First-principles data

With r2SCAN+rVV10, we obtain for the etch step (*Si)SiCl3 + HCl(g) → *SiH + SiCl4(g) (HCl breaking the last Si-Si back bond; once the site has reacted with 2 HCl) on Si(100) 2×1 with both atoms of every dimer bearing one Cl (1.18 nm² surface cell) (remark: not checked against measurements; includes the strain of a crowded layer) an adsorption energy E_ads prior to reaction, with negative values for exothermic adsorption of -0.17 eV.